rev-vdW-DF2 predicts that SiBr2CH3* → CH3* + SiBr2* on Si-terminated Mo3Si(110) (remark: this method missed its lab check) has a transition-state energy relative to the adsorbed reactant of 1.26 eV.
DD-r2SCAN gives O substituting for C adjacent to interstitial F in 4H-SiC (most favourable atomic arrangement for each defect charge) (remark: not checked against measurements) a lowest diagonal component of the elastic dipole tensor in its principal axes, for charge state +1 and a Fermi level at the valence band edge (positive if it swells the crystal) of 6.1 eV, a middle principal elastic dipole moment at charge +1, Fermi level at VBM (sign convention: positive expands the crystal) of 9.8 eV and a most positive principal value of the elastic dipole tensor for charge state +1, Fermi level pinned at the VBM (positive for an expansive defect) of 25.4 eV.
rev-vdW-DF2 gives detachment of P(CH3)3 from the Cu adatom of Cu(P(CH3)3)* on Cu(111), with P(CH3)3 remaining on the surface (remark: this method missed its lab check) a transition-state energy relative to the adsorbed reactant of 0.70 eV.
HSE06 at r2SCAN's lattice gives Ge on Zr's site next to N on O's site in monoclinic ZrO2 (P21/c) (charge -1, at a 4-fold site of O, C1 symmetry, atom: the defect's N, with 1 Ge, 3 Zr and 3 O as neighbours) an Einstein frequency along the stiffest axis (all other atoms fixed) of 681 cm^-1.